DFT results

Task: estimate the transition-state theory on ωB97M-V//r2SCAN+rVV10 result for the reaction Ru(tmm)(CO)3 → Ru(tmm)(CO)2* + CO (Ru(tmm)(CO)3 = tricarbonyl(trimethylenemethane)ruthenium) at a full inhibitor layer of (dimethylamino)trimethylsilane (bound by SiMe3(NMe2) + H* → SiC3H9* + C2H7N; 3.1 per nm²) on m-HfO2(-111) with surface hydroxyls present as bridging OH (2.3 nm⁻²) and terminal OH (2.3 nm⁻²) (surface cell area 1.31 nm², p = 10 Pa) (remark: not checked against measurements; from a constrained structure, not a true saddle; the final products' energy is unknown; with estimated vibrations).
Answer: log10 of the site-normalized net reaction rate in s⁻¹ at 150 °C, with competing channels neglected -50.0, log10 of the site-normalized net reaction rate in s⁻¹ at 250 °C, with competing channels neglected -40.6 and log10 of the site-normalized net reaction rate in s⁻¹ at 350 °C, with competing channels neglected -34.2

Q: What does transition-state theory on rev-vdW-DF2//r2SCAN+rVV10 give for the reaction O-H* + Ru(tmm)(CO)3 → O-Ru(CO)3(tmm·H)* (Ru(tmm)(CO)3 = tricarbonyl(trimethylenemethane)ruthenium) at a full inhibitor layer of (dimethylamino)dimethyl(3,3,3-trifluoropropyl)silane (bound by SiMe2(C2H4CF3)(NMe2) + H* → SiC5H10F3* + C2H7N; 2.1 per nm²), less one molecule per cell, on amorphous SiO2 with 4.1 OH per nm² (1.45 nm² cell, gas at 10 Pa) (remark: not checked against measurements; one patch of a glass that a learned potential made; the product can fall back, so it assumes a further step that takes 1 s; the slab has a lower form; with estimated vibrations)?
A: The log10 of the site-normalized net reaction rate in s⁻¹ at 150 °C, with competing channels neglected is -10.4, the log10 of the site-normalized net reaction rate in s⁻¹ at 250 °C, with competing channels neglected is -11.0 and the log10 of the site-normalized net reaction rate in s⁻¹ at 350 °C, with competing channels neglected is -11.6.